Simulation summary

| Compound | Space group | Case | Theory | Remark | Result |
|---|---|---|---|---|---|
| bare β-Si$_{3}$N$_{4}$(10-10) after 2 N → 3 O substitution at 3.0 nm⁻² | - | recoil ejection of SiO from the surface, kick along the outward normal to the group SiO as a whole with ligands that it shared with its neighbours, which has 1 Si-N, 2 Si-O and 1 O-Si bonds to the surface and whose Si lies 1.04 Å below the highest atom, 1.32 nm² cell at 0 K, one trajectory after a recoil of 20.83 eV | r2SCAN molecular dynamics | - | SiO center-of-mass kinetic energy along the surface normal at 5.82 fs 16.44 eV; SiO center-of-mass kinetic energy along the surface normal at 12.78 fs 9.34 eV; SiO center-of-mass kinetic energy along the surface normal at 20.83 fs 6.26 eV; SiO center-of-mass kinetic energy along the surface normal at 32.38 fs 3.62 eV; SiO center-of-mass kinetic energy along the surface normal at 46.4 fs 2.33 eV; SiO center-of-mass kinetic energy along the surface normal at 63.45 fs 1.70 eV |
| bixbyite O$_{3}$Y$_{2}$ | - | Y-site vacancy, on the Y site with 6 O neighbours at a mean 2.28 Å, net spin 0 μB at charge -1 and 1 μB at charge -2, in a metastable form at charge -2 | DD-r2SCAN | one charge is never the lowest (negative U); a lower electronic state was found; such values missed their lab check | E$_{rel}$ (q = -1, from the q = -2 geometry) 2.93 eV; E$_{rel}$ (q = -2, from the q = -1 geometry) 4.69 eV |
| O vacancy near the interface of HfO2/SiO2 on Si(001) (model 2) | - | 3.1 Å into the amorphous HfO2 from interface 3, the second interface of SiO2 with HfO2, at a site bonded to 3 Hf | HSE06 | one site in one model | net spin moment of the cell at charge +1 1 Bohr magnetons; nearest Hf–Hf spacing across the vacancy for q = +1 3.54 angstrom; largest Hirshfeld atomic magnetic moment, on Hf, in charge state +1 0.37 Bohr magnetons |
| Si-C cleavage by H$_{3}$PO$_{4}$(aq) in Si(OH)$_{2}$F-CH$_{2}$SiH$_{3}$ (cluster model for SiC or SiCO) | - | 3 further explicit waters, etchant at 1 mol/L, associative path | ωB97M-V/C-PCM//B3LYP-D4 | this method missed its lab check; the change with temperature is unreliable | log10 of the Eyring rate constant per bond (s⁻¹) at 80 °C and 1 M etchant -12.7; log10 of the Eyring rate constant per bond (s⁻¹) at 160 °C and 1 M etchant -10.1 |
| TiSi$_{2}$ (titanium silicide) | Fddd, no. 70 | free-standing (010) slab, 0.62 nm thick,, with a the shortest axis and c the longest, 9 atomic layers, both faces Si-terminated and cut 0.72 Å above the next Ti layer, with 4.9 N atoms/nm² adsorbed in an ordered layer on the top face | PBEsol on rescaled r2SCAN geometries | partly reconstructed from the ideal cut | DOS at E$_{F}$ per conductor atom 0.589 states/(eV atom) |
| As dangling bond (backed by two Ga and one Al) with S in place of the As near the interface of Al2O3 on As-terminated GaAs(001) | - | 1.0 Å into the GaAs from interface 2, the lower As-terminated (001) face of GaAs against Al2O3 | HISS | one site in one model; not checked against measurements | passivation reaction energy (negative if exothermic) exchanging atoms with orthorhombic S8 and grey As (Fermi level at mid-gap of GaAs) -0.77 eV |
| monoclinic O$_{2}$Zr | - | C atom occupying an O lattice site complexed with a Mg atom occupying a Zr lattice site, charge 0, spin 1, on the O site with 3 Zr at a mean 2.09 Å, about C1 symmetry, nucleus: O with 4 Zr at 2.11 to 2.32 Å, 2.61 Å from the atom with the most spin | HSE06 | - | p-orbital spin population in the atom's PAW sphere 0.026 electrons |
| clean Ru(0001) surface | - | C atom (bonded to 2 H and 2 C; one of 2 alike) of intact adsorbed BuPO3H2, coverage 0.63 per nm² | RPBE ΔSCF on r2SCAN+rVV10 geometries | its lab check passed, but had no case like this | BE(C 1s) relative to the Fermi edge with single-line experimental calibration 284.50 eV |
| w-AlN | - | C atom occupying a N lattice site complexed with a Mg atom occupying an Al lattice site, charge 0, spin 1, about Cs symmetry, nucleus: Mg with 3 N at 1.99 Å and 1 C at 2.24 Å, part of the defect, 2.24 Å from the atom with the most spin | HSE06 | the ground state is unsure; the isotropic part lacks core polarization | ²⁵Mg Fermi contact term a$_{iso}$ 0.12 MHz; anisotropic ²⁵Mg hyperfine coupling constant b (A∥ = a + 2b) -1.52 MHz |
| Ti at an Nb site in a-Ni$_{60}$Nb$_{40}$ | - | mean over sites | RPBE on r2SCAN geometries | not checked against measurements; a learned potential made the glass; only 2 sites gave a value | substitution energy relative to bulk Ti and bulk Nb -0.35 eV |
| slab of Pca2_1 Hf$_{0.5}$Zr$_{0.5}$O$_{2}$(111) in contact on both sides with the (111) surface of short-circuited platinum electrodes | - | 6 cation planes thick, ordered alloy, fcc Pt strained to fit the film, abrupt single-domain model, polarization counted from cubic fluorite, with 1/2 O added and 1/2 H added for each outermost cation at its top interface, polarized toward the top interface | r2SCAN+rVV10 | not checked against measurements | bulk value of the average out-of-plane cation–anion polar shift 0.17 angstrom |
| shorted capacitor of polar (Pca21) Hf0.5Zr0.5O2 (001) on Ti-ended TiN(111) and under Ir(111) | - | 8 cation planes thick, ordered alloy, rock-salt TiN and fcc Ir strained to fit the film, abrupt single-domain model, polarization counted from cubic fluorite, polarized away from the top interface | r2SCAN+rVV10 | the same calculation in HSE06 missed its lab check; the top electrode is strained by up to 6.9%; the film became distorted at an interface | n-type SBH (polarization away from the interface) 2.10 eV; electron Schottky barrier height with polarization pointing toward the interface 0.48 eV; hole Schottky barrier height with polarization pointing away from the interface 2.45 eV; hole barrier height for polarization directed toward the interface 4.07 eV |
| α-quartz GeO$_{2}$ | - | S atom occupying an O lattice site, net spin 0 μB at charge +2 and 1 μB at charge +1, in a metastable form at charge +1 | r2SCAN | it has rearranged away from the named sites; the same atoms are lower as another defect; such values missed their lab check | E$_{rel}$ (q = +2, from the q = +1 geometry) 1.50 eV; Huang–Rhys factor in charge state +2, starting from the geometry of charge state +1 81; effective phonon energy ħΩ in charge state +2, along the +2/+1 configuration coordinate 16 meV; E$_{rel}$ (q = +1, from the q = +2 geometry) 1.46 eV; Huang–Rhys factor in charge state +1, starting from the geometry of charge state +2 89; effective phonon energy ħΩ in charge state +1, along the +2/+1 configuration coordinate 14 meV |
| bare In0.5Ga0.5As(110) | - | surface In atom (bonded to 3 As, and to Br of the adsorbate; 0.3 Å below the adsorbate-free surface's top heavy atom) beside reacted HBr (split into Br (on In) and H (on As)), coverage 0.69 per nm² | r2SCAN on r2SCAN+rVV10 geometries | the alloy is an ordered stand-in; other products may be lower | Bader atomic charge q(In) in the electronic ground state 0.92 e; Bader charge on In in the core-hole state, including the charge of the hole 1.03 e |
| Si diffusion along the coincidence interface of W(001) with TiN(001) | - | matched at 8:9 surface cells, rotated by 45°, TiN strained by -0.2% and -0.2% | PBEsol | the same calculation in r2SCAN missed its lab check; an idealized interface | E$_{a}$ along [010], with any defect formation energy included 3.29 eV; E$_{a}$ along [-100], with any defect formation energy included 3.21 eV; activation energy in the easiest direction minus the bulk value -1.77 eV; minimum Q$_{gb}$ plus segregation energy, relative to lattice diffusion -3.51 eV |
| bare GaAs(110) | - | etch step (*As)2(*AsF)GaF → the surface without it + GaF(g) (GaF leaving; once the site has reacted with 1 F2), 1.35 nm² cell | r2SCAN+rVV10 | a structure isn't fully relaxed; it's only for a move to another site; the saddle may be that of another motion; charges from the smooth valence density | q$_{Bader}$(reacting Ga) at the TS 0.89 e |
| gaseous Si(SiH3)F2 | - | name: difluoro(silyl)silicon | binary-encounter-Bethe (BEB) theory on G0W0 levels//ωB97X-D3(BJ) | not checked against measurements | electron energy at the ionization cross section maximum 78 eV |
| an intermediate of the gas-phase ligand exchange MoOCl3 + Zn(C2H5)2 → MoO(C2H5)Cl2 + Zn(C2H5)Cl | - | doublet, with both the old and the new bonds, off the path | ωB97X-D3(BJ) | - | r(Mo–Cl) of the scissile bond 2.35 angstrom; Mayer bond order (MBO) of the Mo–Cl bond cleaved during the reaction 0.83; r(Zn–C) of the scissile bond 2.24 angstrom; Mayer bond order (MBO) of the Zn–C bond cleaved during the reaction 0.35; Mo–C distance (bond formed in the reaction) 2.28 angstrom; MBO of the Mo–C bond that forms in the reaction 0.71 |
| HfZrO4 | Pc | La on Zr's site next to interstitial H, polar orthorhombic phase, Hf and Zr in alternate (001) planes, charge -1, spin 1/2, about C1 symmetry, nucleus: Hf with 7 O at 2.06 to 2.23 Å, 3.37 Å from the atom with the most spin | PBEsol on HSE06 geometries | hardly checked against measurements for such a metal; this charge is never the stable one; the isotropic part lacks core polarization | isotropic hyperfine coupling constant of ¹⁷⁷Hf 21.4 MHz; axial part (A∥ − A$_{iso}$)/2 of the ¹⁷⁷Hf hyperfine tensor -1.04 MHz |
| centrosymmetric orthorhombic (Pbcn) HfO$_{2}$ with Sc dopants on 9.38% and V dopants on 9.38% of the metal sites | - | stress-free, one quasi-random Hf26Sc3V3O64 cell | LDA | not checked against measurements | theoretical band gap E$_{g}$ (counting any defect levels) 2.20 eV |
| rhombohedral Bi2Te3 | R-3m | Cd on Bi's site, in the growth that favours it most, with chemical potentials relative to the elements of -1.03 eV for Cd and -0.67 eV for Bi | r2SCAN+rVV10 with HSE06 band edges | not checked against measurements | formation energy (charge +1, Fermi level at VBM) 1.40 eV; formation energy (charge -1, Fermi level at VBM) 0.69 eV; defect formation energy E^f for a mid-gap Fermi level 0.27 eV |
| clean (010) surface of β-Ga$_{2}$O$_{3}$ | - | surface O atom (bonded to Ga, and to Mo of the adsorbate; 1.0 Å above the adsorbate-free surface's top heavy atom) beside reacted MoF6 (split into F4Mo (on Ga and O) and 2 × F (on Ga)), coverage 0.73 per nm² | r2SCAN+rVV10 | the surface is metastable, as it has a lower form; other products may be lower | O-Ga bond distance 1.96 angstrom; O(surface)-Mo(adsorbate) bond distance 1.75 angstrom |
| OH adsorbed on the Rh(111) surface precovered with 11.9 × 10^14 F atoms/cm² | - | 1.01 nm² cell | RPBE//rev-vdW-DF2 | the same calculation in rev-vdW-DF2 missed its lab check on clean surfaces | formation energy ΔE$_{f}$ with respect to gaseous H$_{2}$O and H$_{2}$ 0.92 eV; adsorption energy relative to that on the clean surface (positive = destabilized) 0.39 eV |
| bulk crystalline ScF$_{3}$ | Pm-3m | etch reaction ScF3(s) + NMe3(g) → ScF3(NMe3)(g) | RPBE//r2SCAN+rVV10 | only r2SCAN+rVV10 has a lab check's verdict | overall reaction energy per atom removed 1.27 eV |
| ordered Mg$_{0.5}$Zn$_{0.5}$Se | P-4m2, no. 115 | Pd at an interstitial site, an ordered alloy | HSE06 | a lower state may be missing; less sure for a partly filled d or f shell; the host's gap may be too narrow; this method missed its lab check | (+/0) CTL above the VBM 0.80 eV; (+/0) CTL below the CBM 2.14 eV |
| HfB2 | P6/mmm | Nb on Hf's site | r2SCAN | not checked against measurements; may not be converged with the cell's size | dissolution energy of Nb with elemental bulk Nb and Hf as reference states 0.89 eV |
| interstitial H near the interface of amorphous SiO2 on β-Ga2O3(-201) | - | 5.2 Å into the β-Ga2O3 from interface 2, bonded to 1 O at charge +1, bonded to 2 Ga at charge -1 | TASK | one site in one model; the H stays a proton, with its electrons on the stack's own atoms; the same calculation in HSE06 missed its lab check | spacing of the (q/q−1) and (q+1/q) charge transition levels, U_eff = ε(q/q−1) − ε(q+1/q), at q = 0 -1.81 eV |
| MgZn3Se4 | P-43m | Be on Zn's site, an ordered alloy, in the growth that favours it most, with chemical potentials relative to the elements of -0.17 eV for Be and 0 eV for Zn | r2SCAN with HSE06 band edges | not checked against measurements | formation energy (charge +2, Fermi level at VBM) 0.92 eV; formation energy (charge 0, Fermi level at VBM) 0.22 eV; defect formation energy E^f for a mid-gap Fermi level 0.22 eV |
| interstitial hydrogen near the interface between GeO$_{2}$ and Ge(110) | - | 4.8 Å into the amorphous GeO2 from interface 2, bonded to 1 O at charge +1, bonded to 1 O at charge -1, Fermi level at the VBM of Ge, against H2 molecules | r2SCAN | one site in one model; its depth differs with its charge; not checked against measurements | formation energy of the +1 charge state 0.14 eV |
| alpha-quartz O$_{2}$Si | P3$_{2}$21, no. 154 | S atom occupying an O lattice site complexed with Cu at an interstitial site, charge 0, spin 1/2, about C1 symmetry, nucleus: O with 2 Si at 1.62 to 1.63 Å, 4.48 Å from the atom with the most spin | HSE06 | this charge is never the stable one | smallest-magnitude principal value of the ¹⁷O hyperfine tensor -3.58 MHz; ¹⁷O principal hyperfine coupling constant (middle by magnitude) -3.68 MHz; ¹⁷O A-tensor eigenvalue of largest magnitude -10.2 MHz; core contribution to the ¹⁷O Fermi contact term 1.59 MHz |
| gas-phase reaction AlH(CH$_{3}$)Cl + H$_{2}$ → AlH$_{2}$Cl + CH$_{4}$ | - | - | transition-state theory with Eckart tunneling on ωB97M-V//ωB97X-D3(BJ) | this method missed its lab check on rates | log10 of the ratio of reaction rate to collision rate at 100 °C in the high-pressure limit -20.8; log10 of the ratio of reaction rate to collision rate at 200 °C in the high-pressure limit -17.3; log10 of the ratio of reaction rate to collision rate at 300 °C in the high-pressure limit -15.0; log10 of the ratio of reaction rate to collision rate at 400 °C in the high-pressure limit -13.3 |
| the reaction Cu(acac)* → Cu(CH3C(O)CHC(CH2)O)* + H* on Al/Cu-terminated θ-CuAl2(101) | - | acac: acetylacetonate | rev-vdW-DF2 | this method puts whole depositions too far uphill | Δ$_{r}$E for separately adsorbed species 0.29 eV |